First-principles data

Q: What does PBE give for ordered Na2.5Li0.5As (Pmmn)?
A: The enthalpy of formation is -0.46 eV/atom.

Task: estimate the PBE result for Tl5Ag9Se6 (P312).
Answer: enthalpy of formation -0.13 eV/atom

Task: estimate the r2SCAN result for Re3GeAs6 (R-3m).
Answer: average volume per atom 16.8 Å³ per atom

Q: What does r2SCAN give for Mn7ThO12 (Im-3)?
A: The largest atomic magnetic moment is 3.55 μ_B, the μ_0M_s is 1.61 T and the magnitude of the spin polarization at the Fermi level is 100 %.